formula  method  remark  thermochemical threshold at 0 K [eV]
dissociative electron capture by gaseous Rh(PF<sub>3</sub>)<sub>4</sub> to form the Rh(PF<sub>3</sub>)<sub>3</sub>⁻ anion and neutral PF<sub>3</sub>  ωB97M-V//ωB97X-D3(BJ)  not checked against measurements  -1.93
gas-phase dissociative ionization e⁻ + PCl2(NHMe) → PCl(NHMe)⁺ + Cl + 2 e⁻  r²SCAN-D4//ωB97X-D3(BJ)  not checked against measurements  10.41
gas-phase dissociative electron attachment e⁻ + GeMe3(OiPr) → GeMe2(OiPr)⁻ + CH3  PBE0-D3(BJ)//ωB97X-D3(BJ)  not checked against measurements  1.83
the gas-phase dissociative ionization e⁻ + Zn(nPr) → Zn⁺ + nPr + 2 e⁻  r²SCAN-D4//ωB97X-D3(BJ)  not checked against measurements  9.95